First-principles data

We ran B2GP-PLYP-D3(BJ)//ωB97X-D3(BJ) on the gas-phase ion-pair formation e⁻ + In(allyl)Me → InMe⁺ + allyl⁻ + e⁻ (remark: not checked against measurements) and found that its thermochemical reaction threshold ΔE(0 K) is 7.37 eV.
We ran CCSD(T)//ωB97X-D3(BJ) on the gas-phase dissociative electron attachment e⁻ + NbCl5 → NbCl4 + Cl⁻ (remark: not checked against measurements) and found that its thermochemical reaction threshold ΔE(0 K) is -0.64 eV.
We ran ωB97M-V//ωB97X-D3(BJ) on the electron-induced ion-pair dissociation of gaseous InH3(CO) into CO⁺ and InH3⁻ (remark: not checked against measurements) and found that its thermochemical reaction threshold ΔE(0 K) is 13.92 eV.
When the gas-phase electron-impact dissociative ionization e + Bi(OH)3 → Bi(OH)2⁺ + OH + 2e is calculated with CCSD(T)//ωB97X-D3(BJ) (remark: not checked against measurements), the thermochemical reaction threshold ΔE(0 K) is 10.88 eV.
We ran ωB97M-V//ωB97X-D3(BJ) on the gas-phase ion-pair formation e⁻ + BBr3(PMe3) → BBr2(PMe3)⁺ + Br⁻ + e⁻ (remark: not checked against measurements) and found that its thermochemical reaction threshold ΔE(0 K) is 6.10 eV.
When the gas-phase dissociative ionization e⁻ + AlCl3(PMe3) → AlCl3 + PMe3⁺ + 2 e⁻ is calculated with PBE0-D3(BJ)//ωB97X-D3(BJ) (remark: not checked against measurements), the thermochemical reaction threshold ΔE(0 K) is 9.28 eV.
When the gas-phase dissociative electron attachment e⁻ + Ni(OMe)2 → Ni(OMe) + OCH3⁻ is calculated with CCSD(T)//ωB97X-D3(BJ) (remark: not checked against measurements; spin-contaminated), the thermochemical reaction threshold ΔE(0 K) is 2.39 eV.
When dissociative electron attachment to gas-phase GeH(NH2)3 producing GeH(NH2)2⁻ and NH2 is calculated with PBE0-D3(BJ)//ωB97X-D3(BJ) (remark: not checked against measurements), the thermochemical reaction threshold ΔE(0 K) is 2.26 eV.
We ran r2SCAN-D4//ωB97X-D3(BJ) on the EI fragmentation Mo(CO)4(N2) + e⁻ → [N2]⁺ + Mo(CO)4 + 2e⁻ (gas phase) (remark: not checked against measurements) and found that its thermochemical reaction threshold ΔE(0 K) is 16.49 eV.
When the gas-phase ion-pair formation e⁻ + Si(NEt2)(OMe)3 → Si(OMe)3⁻ + NEt2⁺ (rearranged) + e⁻ is calculated with B2GP-PLYP-D3(BJ)//ωB97X-D3(BJ) (remark: not checked against measurements), the thermochemical reaction threshold ΔE(0 K) is 8.11 eV.
When the gas-phase dissociative ionization e⁻ + BMe2(NH3) → BMe(NH3)⁺ + CH3 + 2 e⁻ is calculated with B2GP-PLYP-D3(BJ)//ωB97X-D3(BJ) (remark: not checked against measurements), the thermochemical reaction threshold ΔE(0 K) is 9.36 eV.
We ran PBE0-D3(BJ)//ωB97X-D3(BJ) on the gas-phase electron–AsOBr collision process yielding the AsBr⁺ fragment ion, a neutral O atom and 2 free electrons (remark: not checked against measurements) and found that its thermochemical reaction threshold ΔE(0 K) is 13.71 eV.
When the gas-phase dissociative ionization e⁻ + AlMeI → AlI + CH3⁺ + 2 e⁻ is calculated with PBE0-D3(BJ)//ωB97X-D3(BJ) (remark: not checked against measurements), the thermochemical reaction threshold ΔE(0 K) is 11.62 eV.
When the gas-phase electron-impact dissociative ionization e + Se(NH2)2 → Se(NH2)⁺ + NH2 + 2e is calculated with CCSD(T)//ωB97X-D3(BJ) (remark: not checked against measurements), the thermochemical reaction threshold ΔE(0 K) is 10.80 eV.
When the gas-phase dissociative ionization e⁻ + Al(CH2SiMe3)Cl2 → Al(CH2SiMe3)Cl + Cl⁺ + 2 e⁻ is calculated with r2SCAN-D4//ωB97X-D3(BJ) (remark: not checked against measurements), the thermochemical reaction threshold ΔE(0 K) is 18.06 eV.
When the gas-phase dissociative ionization e⁻ + Ir(iPr-amd)(CO)2 → Ir(iPr-amd)(CO) + CO⁺ + 2 e⁻ (iPr-amd: N,N'-diisopropylacetamidinato) is calculated with PBE0-D3(BJ)//ωB97X-D3(BJ) (remark: not checked against measurements), the thermochemical reaction threshold ΔE(0 K) is 17.01 eV.